Q: What does SG4 give for the (100) monoclinic Zn3Rh2Ca4 surface in C2/m, monoclinic (thickness t = 14.5 Å) (remark: doubtful: it includes the strain energy of another functional's geometry)?
A: The surface energy σ is 0.61 J/m^2.

Task: estimate the DFT (LDA) result for an yttrium-for-calcium substitution (Y_Ca) in rhombohedral ordered Ba0.5Ca0.5 in R-3m, rhombohedral (on 1 of 16 sublattice sites) (remark: doubtful: it includes the strain energy of another functional's geometry).
Answer: substitution energy E_sub 0.70 eV